compound & space group & theory & volume per atom [Å³ per atom] \\
\hline
orthorhombic Sr2TiSnO6 & Amm2, no. 38 & MACE-MPA-0 (machine-learned potential) & 13.2 \\